First-principles data

r2SCAN meta-GGA gives a Zn atom (bonded to 4 O; 3.47 Å from the defect) at an O vacancy holding one H (charge +1; as H on metal; the missing O was bonded to 1 Ga and 3 Zn; nearest metals Ga at 1.8 Å, Zn at 2.0 Å, Zn at 2.3 Å, Zn at 3.1 Å and Ga at 3.4 Å) in amorphous Ga-Zn oxide (Ga:Zn = 1:2) (remark: such values missed their lab check; a learned potential made the glass; includes a lasting rearrangement of the glass) a quadrupole coupling C_Q of ⁶⁷Zn of 25.0 MHz and a field-gradient asymmetry η of 0.84.
HSE06 hybrid DFT gives a complex of an O-site vacancy and a Ga-for-Ti substitution in rutile TiO$_{2}$ (charge +2, spin 1/2, about C1 symmetry, nucleus: O with 2 Ti at 1.90 to 2.01 Å and 1 Ga at 1.95 Å, 2.68 Å from the atom with the most spin) a net p spin on the atom (in its PAW sphere) of 0.016 electrons.
r2SCAN+rVV10 predicts that the reaction Zn-O + H2O → Zn-OH + H-O of one molecule with one Zn-O bond in a-ZnSnO$_{3}$ (mean over 3 typical bonds) (remark: this method missed its lab check on reaction energies; a learned potential made the glass; the search is unsure in glasses with a metal; the search may have missed a lower form; at some sites the energy may include a settling of the glass) has a reaction energy (from the free gas and the empty glass, negative if favourable) of 0.91 eV.
ωB97M-V/SMD//B3LYP-D4 predicts that H$_{3}$PO$_{4}$-induced rupture of the Si-O linkage in the Si(CH$_{2}$OH)(OH)$_{2}$-OSiH$_{3}$ cluster (a model of a low-k film or a silane monolayer) in aqueous solution (3 further explicit waters, etchant at 1 mol/L, associative path) (remark: this method missed its lab check) has an electronic energy of the reactant complex relative to the separated reactants of -62.9 kJ/mol, an electronic energy of the first transition state relative to the separated reactants (Si-O forms) of -27.7 kJ/mol, an electronic energy of the first intermediate relative to the separated reactants (adduct) of -34.1 kJ/mol, an electronic energy of the second transition state relative to the separated reactants (H transfer) of -12.3 kJ/mol, an electronic energy of the second intermediate relative to the separated reactants (adduct) of -22.8 kJ/mol and an electronic energy of the third transition state relative to the separated reactants (Si-O breaks) of -14.5 kJ/mol.
r2SCAN meta-GGA gives oxygen interstitial close to the amorphous HfO$_{2}$/amorphous SiO$_{2}$ interface (3.4 Å into the amorphous HfO2 from interface 2, bonded to 2 O at charge +2, bonded to 4 Hf at charge -2, Fermi level at the VBM of amorphous HfO2, against O2 molecules) (remark: one site in one model; its depth differs with its charge; not checked against measurements) a formation energy (charge +1) of 1.35 eV.
HSE06 on r2SCAN+rVV10 geometries predicts that defective WZ Zn$_{0.67}$Mg$_{0.33}$O with an uncompensated vacancy fraction of 4.17% on the O sublattice (stress-free, one quasi-random Zn32Mg16O46 cell, lowest unconstrained path found for polarization reversal in 48 formula units) (remark: the saddle is unconfirmed) has a calculated band gap (at the transition state) of 2.47 eV.
r2SCAN+rVV10 predicts that the reaction W-O + H2S → W-SH + H-O of one molecule with one W-O bond in a-WO$_{3}$ (at one 1.93 Å bond picked as typical, with the attacked W bonded to 6 O, and the leaving O to 2 W at an angle of 109° to the bond, in the product) (remark: a learned potential made the glass; its cells are open ones, with large voids; the attacked bond doesn't fully break) has a Bader charge of the attacked W of 2.90 e, a Bader charge of the leaving O of -1.23 e, a Bader charge of the molecule's S of -0.17 e and a Bader charge of the transferred H of 0.70 e.
harmonic transition-state theory on rev-vdW-DF2 predicts that the breakup of surface-bound Mo(C$_{6}$H$_{6}$)(CO)$_{3}$ into adsorbed Mo(C$_{6}$H$_{6}$)(CO)$_{2}$ and CO fragments on the (110) face of molybdenum already carrying 9.1 NH per square nanometer (1.75 nm² cell) (remark: this method missed its lab check on clean surfaces' barriers; the barrier may be too high, as the path starts above the reactants' lowest state; counts from the reactant's rearranged layer; the top may be too high, as its layer is in a higher form than the reactant's; may be too fast, as any rise to the separated fragments isn't counted) has a log10 of the reaction probability per collision from the gas (300 °C, if the layer doesn't block it) of 0.0.
r2SCAN meta-GGA predicts that Br hopping between interstitial positions in orthorhombic RhSi (Pnma) (at rest Br takes a site of Si and pushes that atom out, at the highest saddle for diffusion along [010], Br next to 2 Rh and 3 Si, host Si displaced off the lattice sites) has a vibrational energy ħω of Br in the fixed host (lower of two modes across the path) of 24 meV and a vibrational energy ħω of Br in the fixed host (higher of two modes across the path) of 32 meV.
RPBE predicts that interfacial Mn at coincident Ru(0001)/TiN(001) (one solute atom per 1.01 nm², matched at 16:11 surface cells, rotated by 4.3°, TiN strained by 3.1% and -0.2%) (remark: the same calculation in r2SCAN missed its lab check; an idealized interface, with no sites tried inside the TiN) has a Rice-Wang change in the work of separation per solute atom (negative if embrittling) (solute on the Ru fracture surface) of 0.03 eV.
HSE06 on r2SCAN geometries gives an O atom (bonded to 1 In and 3 Zn; 3.46 Å from the defect) at interstitial H (charge +1; as a hydroxyl; nearest metals Zn at 2.3 Å, Ga at 2.6 Å, Ga at 2.7 Å, In at 2.9 Å and Zn at 2.9 Å) in amorphous In-Ga-Zn oxide (In:Ga:Zn = 1:1:4) (remark: such values missed their lab check; a learned potential made the glass; the sign means little, as η is near 1) a quadrupole coupling C_Q of ¹⁷O of 1.75 MHz.
r2SCAN ΔSCF on r2SCAN+rVV10 geometries predicts that a C atom (bonded to 2 H and 2 C; one of 2 alike) of intact adsorbed (benzene)(1,3-cyclohexadiene)ruthenium on O-precovered Ru(0001) (0.25 ML, hcp sites, 2×2) (coverage 0.99 per nm²) (remark: not checked against measurements; partly dissociated, with a bond stretched by over 18%; at best metastable, as a reacted form is lower) has a core-level C 1s binding-energy shift (relative to C bonded to 2 H and 2 C in gaseous Ru(C6H6)(chd), after adding the adsorbate-free surface's work function) of 0.04 eV and an initial-state part of the C 1s shift (relative to C bonded to 2 H and 2 C in gaseous Ru(C6H6)(chd), after adding the adsorbate-free surface's work function) of 1.58 eV.
r2SCAN meta-GGA gives a complex of a La-for-Al substitution and a Ge-for-Al substitution in α-Al$_{2}$O$_{3}$ (R-3c) (charge -1) (remark: such values missed their lab check) an initial-state O 1s binding-energy shift from the perfect crystal (one atom 3.0 Å from the defect's centre) of -0.84 eV, an initial-state O 1s binding-energy shift from the perfect crystal (one atom 3.5 Å from the defect's centre) of -0.67 eV, an initial-state O 1s binding-energy shift from the perfect crystal (mean over 2 atoms 3.6 Å from the defect's centre) of -0.78 eV and an initial-state O 1s binding-energy shift from the perfect crystal (one atom 4.1 Å from the defect's centre) of -0.73 eV.
HSE06 on r2SCAN geometries gives a Ga atom (bonded to 5 O; to 4 O without the defect; 2.54 Å from the defect) at interstitial H (charge -1; as a hydroxyl; nearest metals Ga at 2.5 Å, Ga at 2.5 Å, Ga at 2.6 Å, Ga at 3.0 Å and Ga at 3.1 Å) in amorphous Ga-Zn mixed oxide with a molar Ga-to-Zn ratio of 2:1 (remark: such values missed their lab check; a learned potential made the glass; metals trap two of the electrons; includes a lasting rearrangement of the glass) a quadrupole coupling C_Q of ⁷¹Ga of -7.8 MHz.
one-shot HSE06 on r2SCAN+rVV10 orbitals and geometries predicts that a free-standing (100) film of 8 cation layers cut from tetragonal (P42/nmc) Hf0.5Zr0.5O2 (indexed on a 3.6 × 3.6 × 5.2 Å cell, Hf and Zr in alternate planes, with 1 NH3 taken up on each face per 37 Å² cell) (remark: not checked against measurements) has an energy of the crystal that it was cut from relative to the bulk monoclinic (P21/c) phase of 125.5 meV per cation.
r2SCAN meta-GGA predicts that an O atom (bonded to 1 In and 2 Ga at 1.84 to 2.21 Å) in a-InGaZnO (In:Ga:Zn = 3:2:1) (defect-free, quenched sample 6) (remark: such values missed their lab check; a learned potential made the glass) has a quadrupole coupling C_Q of ¹⁷O of -5.12 MHz and a field-gradient asymmetry η of 0.89.
r2SCAN+rVV10 gives w-Al$_{0.75}$Sc$_{0.25}$N with mutually compensating cation and nitrogen vacancies (2.08% and 2.08% of the respective sublattices) (stress-free, one quasi-random Al35Sc12N47 cell, uniform polarization reversal through the layered hexagonal structure) a spontaneous polarization (half the charge switched along c) of 103.3 μC/cm², a mean travel of the anions relative to the cations of 0.980 Å and an effective charge of an anion over its travel of -3.02 e.
rev-vdW-DF2//r2SCAN+rVV10 predicts that the removal of one surface atom as NbF5(g) on initially bare NbN(100), after replacing 2.6 N per nm² by 3 F each (0.78 nm² cell) (remark: not checked against measurements; an upper bound) has a removal energy (at the easiest site found, with any ligands taken from the surface) of 4.27 eV.
PBEsol ΔSCF on r2SCAN+rVV10 geometries predicts that a C atom (bonded to 3 H and N; C-N 1.50 Å) of intact adsorbed Sn(NMe2)4 on bare β-Si3N4(0001) (coverage 0.67 per nm²) (remark: not checked against measurements; the surface is metastable, as it has a lower form) has a core-level C 1s binding-energy shift (relative to C bonded to 3 H and N in gaseous Sn(NMe2)4) of -0.41 eV.
TASK gives an Sb-for-Ge substitution at the (Ge2O)≡Ge• dangling-bond site near HfO$_{2}$ on Ge(001) (0.3 Å into the Ge from interface 2, the lower (001) face of Ge against HfO2) (remark: one site in one model; shallow levels aren't counted) a stable charge with the Fermi level at the VBM of Ge of 0.00 e and a stable charge with the Fermi level at the CBM of Ge of -1 e.
rev-vdW-DF2 gives outward diffusion of N at the ferromagnetic Ni(111) surface (2.1 N atoms/nm², from its most stable site up to 2.15 Å deep to that on the surface) (remark: this method missed its lab check) an overall barrier (without zero-point energy) of 0.55 eV, a zero-point correction to the barrier of -0.03 eV and a rate prefactor (300 °C) of 8.6e+12 s⁻¹.
HSE06 on r2SCAN geometries gives an O atom (bonded to 3 Ga at 1.87 to 1.90 Å) in amorphous Ga$_{2}$O$_{3}$ (defect-free, quenched sample 5) (remark: such values missed their lab check; a learned potential made the glass) a quadrupole coupling C_Q of ¹⁷O of 6.37 MHz.
r2SCAN+rVV10 gives a parallel bilayer of H-WTe2 on ZrS2 in AbC AbA stacking (sites lettered from the bottom, anions in capitals, strained to a common lattice) (remark: not checked against measurements; rough, as the gap is nearly or fully closed) an interlayer spacing between the facing atomic planes of 3.233 Å, an electrostatic potential step (vacuum above minus below) of 461.1 mV, an interlayer shear mode of rigid layers of 17.3 cm-1, an interlayer breathing mode of rigid layers of 31.3 cm-1 and an electron transfer from the lower layer to the upper of -13.02 ×10¹² cm⁻².
HSE06 on r2SCAN geometries predicts that an Rh atom dissolved interstitially in amorphous Na$_{2}$Si$_{2}$O$_{5}$ (charge -1, Fermi level at mid-gap, mean over cells' lowest sites) (remark: not checked against measurements; a learned potential made the glass) has a solution energy (against a free Rh atom) of -0.51 eV.
HSE06 ΔSCF on r2SCAN+rVV10 geometries gives an O atom (in C3NiO3; bonded to C; one of 3 alike) of the adsorbed product of the step Ni(CO)4 → Ni(CO)3* + CO on α-cristobalite SiO2(101) with 4.9 single silanols per nm² (coverage 0.61 per nm²) (remark: not checked against measurements; the product may have lower forms) a core-level O 1s binding-energy shift (relative to O bonded to C in gaseous Ni(CO)4) of -1.06 eV.
r2SCAN+rVV10 gives layered hexagonal (held flat) AlN with Mg on 25% of the cation sites and Zr on 25% of the cation sites, with the dopants filling whole columns along c (stress-free, Al24Mg12Zr12N48 cell) a mean Bader charge of Al of 2.50 e, a mean Bader charge of Mg of 1.71 e, a mean Bader charge of Zr of 2.31 e and a mean Bader charge of N of -2.25 e.
optB88-vdW on rev-vdW-DF2 geometries gives an ordered monolayer of the amine C18H39N (R-NH2 → RNH2*, R = octadecyl) on adsorbate-free Re(0001) surface (5.08 molecules per nm², 1 per cell) (remark: not checked against measurements) a reaction energy per molecule (from the uncoated surface and the gas, negative if favourable) of -2.88 eV.
PBEsol ΔSCF on r2SCAN+rVV10 geometries gives a C atom (bonded to 3 H and Al) of intact adsorbed AlMe on bare Cu(111) slab (coverage 1.14 per nm²) (remark: its lab check passed, but had no case like this; the hole is probably overscreened in this small cell) a core-level C 1s binding energy (from the Fermi level, calibrated to one measured line) of 283.77 eV.
rev-vdW-DF2 with HSE06 band edges predicts that Zr on Ga's site in GaAl3P4 (P-43m) (an ordered alloy, with the pure elements as reservoirs) (remark: not checked against measurements) has a formation energy with Fermi level in mid gap of 0.46 eV and a most stable charge with Fermi level in mid gap of 1 e.
rev-vdW-DF2 gives Ti_1 on clean InAs(110) (remark: the same calculation in r2SCAN+rVV10 missed its lab check on metal adatoms; the adatom is metastable, as it's lower once it enters or rearranges the surface; it lies within the top layers, so is no ordinary adatom; functionals disagree on its spin) an adsorption energy from the free atom (negative if bound) of -4.008 eV.
rev-vdW-DF2 predicts that the reaction RhCl(PF₃)₂* + Al* → Rh(PF₃)₂* + AlCl* on the Rh(211) surface (remark: this method missed its lab check; a bond is so stretched that an adsorbate may be little more than its pieces; the barrier may be far too high, as the path may not begin at the reactant's lowest pose; the path may not begin at the reactant's pose; further bonds break past the saddle) has an activation barrier from the separately adsorbed reactants of 0.75 eV.
r2SCAN+rVV10//rev-vdW-DF2 predicts that CH3CH adsorbed on Si/Ti-terminated C54-TiSi2(131) (axes a < b < c) (remark: the same calculation in rev-vdW-DF2 missed its lab check) has a formation energy (against CH4(g) and H2(g)) of 0.87 eV.